Simulation summary

MS-PBEl gives a Be substitutional on Ga (Be_{Ga}) (site 2 of 2) in CaGa4O7 (C2/c) (1 of 8 replaced) (remark: doubtful: it includes the strain energy of another functional's geometry) a substitution energy of 0.95 eV.
hybrid DFT (HSE06) predicts that an In substitutional on Mg (In_{Mg}) in Ca4MgAu (F-43m) (1 of 4 replaced) has a substitution energy of -0.90 eV.
LAK gives Cl substituting for Se (site 2 of 5) in Cd5ZnSe5Te (P1) (1 in 10) (remark: doubtful: it includes the strain energy of another functional's geometry) a substitution energy of 0.50 eV.
DFT (PBEsol) predicts that In substituting for Si in Sc5Si3 (P63/mcm) (1 in 12) has a substitution energy of 1.39 eV.
OFR2 gives Nb substituting for Hf (site 1 of 2) in CaHf4S8 (R-3m) (1 in 8) (remark: doubtful: it includes the strain energy of another functional's geometry) a substitution energy of 1.61 eV.
DFT (PBEsol) gives a Mn substitutional on Mg (Mn_{Mg}) in antifluorite Mg2C (1 of 32 replaced) a substitution energy of 1.04 eV.
DFT (r2SCAN) gives a Pb substitutional on Al (Pb_{Al}) (5-fold site) in LaPdAgAl2 (Cmme) (1 of 12 replaced) a substitution energy of 0.57 eV.
DFT (r2SCAN) predicts that a P substitutional on C (P_{C}) (next to 3 Hf and 3 Ti) in HfWTi2C4 (R-3m) (1 of 16 replaced) has a substitution energy of 1.20 eV.
r2SCAN+D3(BJ)-ATM predicts that a Ba substitutional on Sr (Ba_{Sr}) in SrIn2SnO6 (R3) (1 of 4 replaced) (remark: doubtful: it includes the strain energy of another functional's geometry) has a substitution energy of 0.61 eV.
r2SCAN+SOC gives a Zr substitutional on Sc (Zr_{Sc}) in Mg2Sc3Pd3 (P6_3/mcm) (1 of 12 replaced) (remark: doubtful: it includes the strain energy of another functional's geometry) a substitution energy of 0.36 eV.
r2SCAN+D3(BJ) gives a Ga substitutional on Cd (Ga_{Cd}) (next to 3 S and 1 Se) in Cd2Zn4S5Se (Pm) (1 of 4 replaced) a substitution energy of 1.28 eV.
mBEEF gives an Au substitutional on Cu (Au_{Cu}) in NbPtCu4 (F-43m) (1 of 16 replaced) (remark: doubtful: it includes the strain energy of another functional's geometry) a substitution energy of 0.46 eV.
MACE-MPA-0 (machine-learned potential) gives a Ti substitutional on Al (Ti_{Al}) in Pt3Al (I4/mcm) (1 of 8 replaced) a substitution energy of -0.74 eV.
DFT (r2SCAN) gives an In substitutional on Sn (In_{Sn}) (site 2 of 2) in ZrNbSn2S8 (Pm) (1 of 8 replaced) (remark: doubtful: it includes the strain energy of another functional's geometry) a substitution energy of -0.41 eV.
r2SCAN+SOC predicts that a Sb substitutional on P (Sb_{P}) in wurtzite InP (P6_3mc) (1 of 18 replaced) (remark: doubtful: it includes the strain energy of another functional's geometry) has a substitution energy of 0.63 eV.
BEEF-vdW predicts that an Ag substitutional on Cu (Ag_{Cu}) in Cu2SnTe3 (Cm) (1 of 10 replaced) (remark: doubtful: it includes the strain energy of another functional's geometry) has a substitution energy of 0.08 eV.
PET-MAD-S 1.6 (machine-learned potential) predicts that a vanadium substitutional on Mo in W4Mo (I4/m) (1 of 5 replaced) has a substitution energy of -0.43 eV.
DFT (PBEsol) gives an I substitutional on Te (I_{Te}) (3-fold site) in Cs2BaCd2Te4 (P-1) (1 of 12 replaced) (remark: doubtful) a substitution energy of 0.29 eV.
DFT (PBEsol) gives a Zr substitutional on Zn (Zr_{Zn}) in ZnAl2O4 spinel (Fd-3m) (1 of 8 replaced) a substitution energy of 1.88 eV.
GAM predicts that a P substitutional on Se (P_{Se}) (6-fold site) in Bi3Se4 (R-3m) (1 of 16 replaced) (remark: doubtful: it includes the strain energy of another functional's geometry) has a substitution energy of 0.70 eV.
hybrid DFT (HSE06) gives an As substitutional on P (As_{P}) (site 1 of 2) in La4SbP2Se (P2/m) (1 of 8 replaced) a substitution energy of -0.03 eV.
DFT (r2SCAN) gives F substituting for O (next to 4 Mg and 2 Ni) in MgNiO2 (Pmmm) (1 in 24) a substitution energy of 1.08 eV.
TPSS predicts that a Mg substitutional on Ti (Mg_{Ti}) in TiPdSi (Pnma) (1 of 8 replaced) (remark: doubtful: it includes the strain energy of another functional's geometry) has a substitution energy of 1.44 eV.
DFT (r2SCAN) predicts that a Co substitutional on Ni (Co_{Ni}) (next to 8 Ni and 4 Pt) in FePt3Ni12 (Fmmm) (1 of 24 replaced) has a substitution energy of 0.02 eV.